Computed values

With r2SCAN, we obtain for tetragonal Rb2SeCl4I2 (I4/mmm) a highest Gamma-point phonon wavenumber of the calculated cell of 262.1 cm-1. With rev-vdW-DF2, we obtain for trigonal ZnAt2 (P-3m1) a highest Gamma-point phonon wavenumber of the calculated cell of 108.7 cm-1. With r2SCAN, we obtain for monoclinic Fr2K2Br3Cl (Pm) a highest Gamma-point phonon wavenumber of the calculated cell of 126.1 cm-1 and a FrKCl2–FrKBr2 mixing energy (R-3m endmembers as reference) of 3.285 meV/atom. Calculations on monoclinic ZnCdSn2P2As2 (C2) with HSE06 yield a highest Gamma-point phonon wavenumber of the calculated cell of 335.2 cm-1 and a CdSnPAs–ZnSnPAs mixing energy (I212121 endmembers as reference) of 6.080 meV/atom. Calculations on hexagonal ScSe (P6_3/mmc) with SevenNet-l3i5 (machine-learned potential) yield a highest Gamma-point phonon wavenumber of the calculated cell of 219.6 cm-1. Calculations on trigonal BaSr2S3 (P-3m1) with HSE06 yield a highest Gamma-point phonon wavenumber of the calculated cell of 258.5 cm-1. With PBEsol, we obtain for monoclinic SrAl4S7 (C2/c) a highest Gamma-point phonon wavenumber of the calculated cell of 517.8 cm-1. Calculations on La3Lu3Bi2O6 (Cm) with PBEsol yield a highest Gamma-point phonon wavenumber of the calculated cell of 497.2 cm-1 and a La3BiO3–Lu3BiO3 mixing energy (C2/m endmembers as reference) of 32.26 meV/atom. With PET-OMat-S (machine-learned potential), we obtain for monoclinic MgCdB4C4 (P2/m) a highest Gamma-point phonon wavenumber of the calculated cell of 1130 cm-1. With HSE06, we obtain for monoclinic Li3Au3HF5 (Cm) a highest Gamma-point phonon wavenumber of the calculated cell of 2253 cm-1. With r2SCAN, we obtain for Ca3Al2Se6 (R3) a highest Gamma-point phonon wavenumber of the calculated cell of 413.7 cm-1. Calculations on monoclinic InGa3As2SbP (Pm) with r2SCAN yield a highest Gamma-point phonon wavenumber of the calculated cell of 323.1 cm-1 and an InGa3As2Sb2–InGa3As2P2 mixing energy (Amm2 endmembers as reference) of 26.65 meV/atom.